An O atom (neighbours Ga at 1.84 Å (which has 4 O), Ga at 1.90 Å (5 O), Ga at 1.91 Å (3 O); 3.06 Å from the defect) at an O vacancy (charge 0; the missing O was bonded to 3 Ga; nearest metals Ga at 1.5 Å, Ga at 1.7 Å, Ga at 2.2 Å, Ga at 3.3 Å and Ga at 3.5 Å) in amorphous Ga2O3 (1 eV broadening, energy scale calibrated to ZnO's measured peak) was studied in LAK with a full core hole on r2SCAN geometries (remark: not checked against measurements; a learned potential made the glass), where its O K-edge absorption intensity at the top of peak 1 of 4 (as a cross section) equals 0.92 Mb, its σ_peak (O K-edge, 2nd of 4 peaks) equals 0.97 Mb, its O K-edge XANES peak cross-section (peak 3 of 4) equals 0.48 Mb and its O K-edge XAS peak cross-section (peak 4 of 4) equals 0.32 Mb. the reaction [B(OH)3] + C2H4O2 ⇌ [B(C2H3O2)(OH)2] + H2O in aqueous solution (ligand, in any protonation state: acetate) was studied in DLPNO-CCSD(T)/CBS//B3LYP-D4 plus ωB97M-V/SMD solvation with no outer waters (remark: not checked against measurements, and ωB97M-V/SMD's mean absolute error on binding constants is 8.1 log units), where its decimal logarithm of the equilibrium constant K at 25 °C equals -4.9. Within CCSD(T)//ωB97X-D3(BJ), the gas-phase dissociative electron attachment e⁻ + TiClI → TiI + Cl⁻ (remark: not checked against measurements) is found to have a thermodynamic energy threshold E_thr at 0 K of 1.63 eV. Within r²SCAN, an In atom (bonded to 5 O at 2.03 to 2.25 Å) in amorphous InGaZnO4 with a low mass density of 5.53 g cm⁻³ (no defects, quench #6) (remark: such values missed their lab check, which had only other elements; a learned potential made the glass) is found to have a ¹¹⁵In nuclear quadrupole coupling constant (C_Q) of -227 MHz and an EFG tensor asymmetry of 0.64. An In atom (bonded to 6 O; 2.67 Å from the defect) at interstitial H (charge -1; as a hydroxyl; nearest metals In at 2.5 Å, Zn at 2.6 Å, In at 2.7 Å, In at 2.7 Å and In at 3.0 Å) in In-Ga-Zn oxide (amorphous, 4:1:1 metal atomic ratio) was studied in LAK on r2SCAN geometries (remark: such values missed their lab check, which had only other elements; a learned potential made the glass; it may ionize in a larger cell; metals trap two of the electrons, and in HSE06 such forms are almost never as stable as charge +1), where its ¹¹⁵In nuclear quadrupole coupling constant (C_Q) equals 134 MHz. Within CCSD(T)//ωB97X-D3(BJ), the gas-phase dissociation SnHMe3 → SnMe3 + H (remark: not checked against measurements) is found to have a bond dissociation energy at 0 K of 3.27 eV. Within DD-PBE0 on r2SCAN geometries, Sn_i in a-SiN:H ([H] = 20 at.%) (in charge state +3, E_F = (E_VBM + E_CBM)/2, averaged over the most favourable site per cell) (remark: not checked against measurements; the glass is a bond-switching model; charge or spin leaves the guest in some cells; the guest binds to a flaw of the glass in some cells) is found to have a solution energy relative to a free tin atom of 2.29 eV. an isolated system of one neutral platinum atom and one neutral lead atom (collision: head-on, energy: CM frame, electronic state: lowest found) was studied in scalar-relativistic PBE0 (remark: not checked against measurements; lacks spin-orbit coupling, which matters here), where its closest-approach distance at 1 eV equals 1.949 angstrom, its closest-approach distance at 3 eV equals 1.889 angstrom, its closest-approach distance at 10 eV equals 1.757 angstrom, its closest-approach distance at 30 eV equals 1.569 angstrom and its closest-approach distance at 100 eV equals 1.308 angstrom.